Computed values

Compound & Space group & System & Functional & Remark & Result & experiment \\
\hline
In3AsSb2 & P3m1 & - & rSCAN & - & mean density of states in a window of roughly ±0.2 eV centred on E$_{F}$ 0.030 states/eV per atom & - \\
cubic In & Im$\bar{3}$m, No. 229 & - & HSE12s & - & theoretical bandgap energy 0.00 eV & In (I4/mmm): band gap 0 eV (a metal, no gap) \\
infinite-layer CaCuO$_{2}$ & - & +3% biaxial strain in the (100) plane, other dimensions held & HSE & - & theoretical bandgap energy 0.00 eV & unstrained CaCuO2 (P4/mmm): band gap 1.5 eV \\
tetragonal Br4 Cu2 Zn1 & P$\bar{4}$2m, No. 111 & - & PET-OMat-S (machine-learned potential) & - & mean atomic volume 26.2 Å³ per atom & - \\
orthorhombic C4 Si3 Ti1 & Amm2, No. 38 & +1.5% uniaxial strain along [010] & r²SCAN & - & theoretical bandgap energy 1.74 eV & - \\
C49 HfSi$_{2}$ & - & at 16 GPa & vdW-DF3-opt1 & - & mean density of states in a window of roughly ±0.2 eV centred on E$_{F}$ 0.188 states/eV per atom & - \\
rhombohedral F6 Sc1 Tl1 & R$\bar{3}$, No. 148 & at 15 GPa & LDA & doubtful: it relaxed to a cell whose proportions differ from the given one's by over 8%; without LO-TO splitting & maximum zone-center phonon frequency (no LO-TO splitting) 610 1/cm & - \\
FeGa2 & Fm-3m & - & HSEsol & not the ground state; doubtful & theoretical bandgap energy 0.00 eV & - \\
trigonal Br6 V1 Zr1 & P$\bar{3}$1m, No. 162 & - & HSE06+D3(BJ) & - & maximum local spin moment 2.569 μB & - \\
monoclinic ordered BaMgTe$_{1.5}$Se$_{0.5}$ & Pm, No. 6 & - & r²SCAN & - & mean interatomic distance between tellurium and its 3 nearest neighbouring atoms 3.037 Å; mean interatomic distance between selenium and its 3 nearest neighbouring atoms 2.904 Å & - \\
tetragonal Mo2 O4 Sr1 & I4$_{1}$/amd, No. 141 & - & r²SCAN & - & net spin moment 0.00 μB/atom & - \\
Ga3Al2N4P & R3m & - & r²SCAN & - & mean atomic volume 12.5 Å³ per atom & - \\
orthorhombic As2 Ba1 Ni1 & Cmcm, No. 63 & - & HSE & - & formation energy from the elements -0.79 eV/atom & - \\
monoclinic I3 P1 Zn3 & Pm, No. 6 & -3.6% uniaxial strain along [100] & r2SCAN+D4 & - & mean atomic volume 28.8 Å³ per atom & - \\
cubic Cu1 Ga2 Ru1 & Fm$\bar{3}$m, No. 225 & - & SCAN & - & mean atomic volume 13.2 Å³ per atom & - \\
tetragonal Ag1 Gd1 O1 & P4/nmm, No. 129 & - & GGA-PBEsol & - & mean atomic volume 18.3 Å³ per atom & - \\
cubic RbMgCl$_{3}$ & - & +1% biaxial strain in the (110) plane & r2SCAN+D4 & - & E$_{strained}$ − E$_{unstrained}$ 1.135 meV per atom; average in-plane stress (tensile positive) 0.721 GPa & - \\
tetragonal Ag2 As1 Cu1 Te4 & I$\bar{4}$, No. 82 & +2% biaxial strain in the (110) plane & HISS & - & mean atomic volume 30.3 Å³ per atom & - \\
orthorhombic ordered MgTe$_{0.5}$Se$_{0.5}$ & Pmc2$_{1}$, No. 26 & - & GGA-PBEsol & - & frequency of the highest optical mode at Γ in the computed cell 293.8 1/cm; excess enthalpy over a mechanical mixture of P63mc MgTe and P63mc MgSe 10.47 meV per atom & - \\
tetragonal Au2 Ti3 W1 & P4/mmm, No. 123 & - & MACE-MPA-0 (machine-learned potential) & - & minimum optical phonon frequency ω$_{min}$ at the Γ point (imaginary modes negative) 57.81 1/cm & - \\
tetragonal Ba1 Ni2 O7 Si2 & I4/mmm, No. 139 & - & HSE & not the ground state & mean atomic volume 9.9 Å³ per atom & - \\
SnGe7C4 & P3m1 & +0.5% uniaxial strain along [11-20] & r²SCAN & - & cell length a 3.523 Å; length of lattice vector c 17.80 Å; ρ 5.840 g/cm3; mean NN distance 2.088 Å; d$_{min}$(Ge–first shell) 1.969 Å; first-shell Ge bond distance (max.) 2.446 Å & - \\
tetragonal Cu1 In3 Pd4 & P4/mmm, No. 123 & - & PET-MAD-S 1.6 (machine-learned potential) & - & elastic modulus C$_{44}$ 56.52 GPa; Poisson's ratio ν$_{H}$ in the Hill approximation 0.402 & - \\
rhombohedral ordered NaMg$_{0.5}$Hg$_{0.5}$F$_{3}$ & R3, No. 146 & +1% uniaxial strain along [1-100], other dimensions held & LDA & - & E$_{strained}$ − E$_{unstrained}$ 0.448 meV per atom; uniaxial stress σ (positive in tension) 1.115 GPa & - \\
tetragonal Fe1 Rh1 Zr2 & P4/mmm, No. 123 & - & GGA-PBEsol & - & mean atomic volume 16.4 Å³ per atom & - \\
tetragonal In1 Zn1 Zr2 & I4/mmm, No. 139 & - & GGA-PBEsol & - & mean atomic volume 19.6 Å³ per atom & - \\
Sr2AsBr & R-3m & +2.4% biaxial strain in the (0001) plane & TPSS & - & mean atomic volume 34.7 Å³ per atom & - \\
tetragonal La2 N2 Zn1 & I4/mmm, No. 139 & - & rev-vdW-DF2 & - & mean density of states in a window of roughly ±0.4 eV centred on E$_{F}$ 0.348 states/eV per atom & - \\
trigonal S3 Se7 Sn1 W4 & P3m1, No. 156 & - & vdW-DF3-opt2 & - & mean density of states in a window of roughly ±0.4 eV centred on E$_{F}$ 0.455 states/eV per atom & - \\
tetragonal Ba1 Bi1 F1 Mg1 & P4/nmm, No. 129 & - & WC & doubtful: it includes the strain energy of another functional's geometry & formation energy from the elements -1.89 eV/atom & - \\
trigonal Ca1 In2 Si2 & P$\bar{3}$m1, No. 164 & - & PET-OMAD-S (machine-learned potential) & - & incompressibility 50 GPa & - \\
tetragonal Co2 Ge2 Hf1 & I4/mmm, No. 139 & - & AM05 & - & theoretical bandgap energy 0.00 eV & - \\